[optB88-vdW//rev-vdW-DF2] reaction Ru(acac)3* → Ru(CH3C(O)CHC(CH2)O)(acac)2* + H* on Ru(0001) precovered with 5.0 H per nm², 1.59 nm² cell, acac: acetylacetonate (remark: the same calculation in rev-vdW-DF2 missed its lab check on clean surfaces' barriers; the search may have missed a lower arrangement of the layer): forward barrier Ea,fwd, referenced to the adsorbed reactant = 0.22 eV, ΔΔE_TS (covered − clean, each vs. gas phase) = 0.22 eV
[rev-vdW-DF2] scission of surface-bound CCHCHCCHCC into surface-bound CHCCHCC and CHC on Mo(110) (remark: this method missed its lab check): forward barrier Ea,fwd, referenced to the adsorbed reactant = 0.95 eV